First-principles data

formula, symmetry, system, theory, work function Φ [eV]
V7Al45, C2/m, "(20-1)-oriented surface, outermost layer 4 Al, subsurface V", r2SCAN, 4.33